C$_{10}$H$_6$S$_2$ (space group P$\bar{1}$), at 0.5 GPa; SCC-DFTB+LJ (tight binding); calculated band gap: 2.77 eV
Ti$_2$NbAl$_9$ (space group C2/m), +3% biaxial strain in the (001) plane; PBEsol; volume: 16.3 Å³/atom
CsSrBiBr$_6$ (space group P$\bar{3}$1c), on the lattice of CsCaBiBr6; HSE06; calculated smallest direct gap: 4.673 eV; hole mass (harmonic mean over directions): 5.068 m_e
GaAl$_2$B$_2$Sb$_5$ (space group R3m), R3m order with 30% unlike pairs; r2SCAN; density: 5.051 g/cm³; mean distance to the nearest neighbour: 2.453 Å; lattice constant a: 4.104 Å; lattice constant c: 102.0 Å
Fe$_3$Pt$_{12}$Al (space group P4/mmm); HSE06 (remark: not the ground state; doubtful: it includes the strain energy of another functional's geometry); formation energy: -0.56 eV/atom
LiNbO3-type ZnSnO$_3$; HSE06; volume: 11.3 Å³/atom
BaCrF$_6$ (space group Fm$\bar{3}$m), on the lattice of SrCrF6; r2SCAN; mean distance to the nearest neighbour: 1.873 Å; mean distance from the Ba site to its 6 nearest neighbours: 2.439 Å
IrNiPd₄ intermetallic (space group Amm2); PET-OMat-S (machine-learned potential); volume: 14.5 Å³/atom
Y$_2$Hf$_3$NbRh$_6$ (space group I4mm); PET-OMat-S (machine-learned potential); formation energy: -0.76 eV/atom
Al$_2$CuAgO$_4$ (space group P$\bar{6}$m2); r2SCAN; formation energy: -2.28 eV/atom
SrVF6 (space group C2/m), on the lattice of SrMoF6; HSE06; largest spin moment on one atom: 0.965 μB
ordered Zn$_{0.75}$Hg$_{0.25}$Se (space group Fmm2), Aem2 order; r2SCAN; energy relative to the Pmm2 order: -2.972 meV/atom
ordered W$_{0.5}$Mo$_{0.5}$Pd$_2$ (space group P4/mmm); r2SCAN; reflectance at 589 nm: 62.74 %; refractive index at 589 nm: 2.379; extinction coefficient at 589 nm: 3.758; refractive index at 193 nm: 1.069; extinction coefficient at 193 nm: 2.422
delafossite LuAgO2 (space group R-3m); PET-OMAD-S (machine-learned potential); volume: 15.3 Å³/atom
Cd2Zn5Te7 (space group R3m), +1% biaxial strain in the (0001) plane; bond-order (force field); energy relative to the unstrained cell: 1.334 meV/atom; mean in-plane stress, positive in tension: 0.722 GPa
Mg2CdZnO4 (space group P3m1); r2SCAN; lowest optical phonon at the zone centre (negative if imaginary): 50.54 cm⁻¹
V$_4$ZnAlC$_2$ (space group P$\bar{6}$m2), +3% uniaxial strain along [1-100]; LDA; calculated band gap: 0.00 eV
Al$_5$N$_3$PSb (space group R3m), on the lattice of Al5N3PAs; r2SCAN; mean distance to the nearest neighbour: 2.011 Å; mean distance from the Sb site to its 4 nearest neighbours: 2.533 Å
AgAuS (space group P2$_1$/m); HSE06+D3; calculated band gap: 0.96 eV
RuCuAl3 (space group I4mm), +6.75% shear strain between [110] and [001]; PBEsol; reflectance at 589 nm: 50.45 %; refractive index at 589 nm: 3.176; extinction coefficient at 589 nm: 2.864; refractive index at 193 nm: 1.415; extinction coefficient at 193 nm: 2.521
ScCu7O12 (space group Im-3), +3% biaxial strain in the (110) plane; PBEsol; volume: 9.6 Å³/atom
La2HfRh4Si3 (space group P-4m2); r2SCAN; density of states within about 0.2 eV of the Fermi level: 0.463 states/eV per atom
NpB$_2$Ge (space group R$\bar{3}$m); PET-OMat-S (machine-learned potential); lowest optical phonon at the zone centre (negative if imaginary): -116.8 cm⁻¹
Ti$_2$NbCo$_6$Ni$_3$ (space group R3m); r2SCAN; bulk modulus: 234 GPa
BaTiP$_2$ (space group P4/nmm); PBEsol; volume: 24.6 Å³/atom
GaBr2 (space group C2/m), at 6 GPa; rev-vdW-DF2; mean electron effective mass: 0.29 m_e
V$_4$Co$_5$Bi$_5$ (space group I$\bar{4}$); OFR2 (remark: doubtful: it includes the strain energy of another functional's geometry); formation energy: 0.05 eV/atom
HfFe$_2$Pd$_9$ (space group P4/mmm), +2% biaxial strain in the (110) plane; AM05; density of states within about 0.4 eV of the Fermi level: 0.904 states/eV per atom; spin polarisation near the Fermi level: -38.96 %; largest spin moment on one atom: 3.339 μB
Mg$_2$SnCdSe$_4$ (space group C2/m), +1.5% biaxial strain in the (010) plane; evGW0@r2SCAN; calculated band gap: 0.94 eV
Y$_3$Pd$_2$Hg$_4$ (space group C2/m); PBEsol; volume: 21.7 Å³/atom
C$_{12}$H$_{11}$Cl$_3$CoN$_6$ (space group P$\bar{1}$), at 1 GPa; r2SCAN+D3(BJ); net magnetic moment: 0.09 μB/atom
Ba$_2$SnSTe$_2$Se (space group Immm); PET-MAD-S 1.6 (machine-learned potential); volume: 34.0 Å³/atom